Simulation summary

Compound & Space group & Case & Theory & Remark & Result \\
\hline
Al$_2$W$_3$ & C2/m, monoclinic & with the lattice vectors of Ti$_2$W$_3$ & AM05 & - & density of states within about 0.2 eV of the Fermi energy 0.400 states/eV per atom \\
SrCaZrPtO$_6$ & Pmmm, orthorhombic & - & PBEsol & doubtful & density of states within about 0.2 eV of the Fermi energy 0.243 states/eV per atom \\
Mg$_3$B$_5$C & Amm2, orthorhombic & (010) plane strained biaxially by -2.4% & PBE & - & density of states within about 0.2 eV of the Fermi energy 0.144 states/eV per atom; elastic strain energy 14.72 meV atom⁻¹; average in-plane stress (tensile positive) -10.85 GPa \\
Cu3Zn2O5 & R-3m & - & LDA & - & density of states within about 0.2 eV of the Fermi energy 0.782 states/eV per atom; maximum spin magnetic moment on a single atom 0.000 μB \\